Simulation summary

We ran hybrid DFT (HSE06) on M'-type yttrium tantalate and found that its electronic contribution to the dielectric constant is 4.07, its lowest zone-center optical phonon frequency is 116 cm-1 and its highest zone-centre phonon wavenumber with the longitudinal-optical (LO) correction is 843 cm-1.
We ran DFT (r2SCAN) on neodymium aluminate [Imma] and found that its electronic contribution to the dielectric constant is 4.24, its lowest zone-center optical phonon frequency is 52 cm-1 and its highest zone-centre phonon wavenumber with the longitudinal-optical (LO) correction is 776 cm-1.